First-principles data

formula, symmetry, case, functional, remark, result
Mn₂FeCoAl₂, P4mm, -, N12, -, atomic volume 11 Å3/atom
VMo₆, R3̄m, "(101̄1) surface, 7.5 Å thick", r²SCAN, -, average nearest-neighbor distance 2.559 angstrom; extent of the slab's atomic coordinates along the surface normal 6.471 angstrom; shortest interatomic distance 2.452 angstrom
Al₄SnSiSe₂, I4̄, -, BLYP, doubtful: it includes the strain energy of another functional's geometry, ΔH_f -0.5 eV per atom
HfSSe, Cm, "atomically thin sheet, 2 monolayers", HISS+SOC, doubtful, electron affinity (EA) 4.9 eV
SrSnGe, P3m1, "point defect In_Sn, substitution level 1/9", GAM, doubtful, ΔE_sub 0.2 eV
monoclinic Ba₂BiSbO₆, -, "(010) surface, 9.0 Å thick", r²SCAN+D4, -, electron affinity (EA) 3.7 eV
eta-AuSn₄, Ccce, "(010) surface, 17.6 Å thick", HSE06, doubtful: it includes the strain energy of another functional's geometry, surface energy σ 0.5 J/m^2
ZrS2IBr, P-1, "sheet, 1 layer", r²SCAN+D3(BJ), -, energy of cleavage 0.2 J/m^2